First-principles data

Compound	Symmetry	Theory	Result
DyNiSn	No. 189	DFT (r2SCAN)	Bader partial charge averaged over Dy sites 1.47 e; Bader partial charge averaged over Ni sites -0.98 e; Bader partial charge averaged over Sn sites -0.49 e
CaIrIn3	Pnma	DFT (r2SCAN)	Bader partial charge averaged over Ca sites 1.38 e; Bader partial charge averaged over Ir sites -1.50 e; Bader partial charge averaged over In sites 0.04 e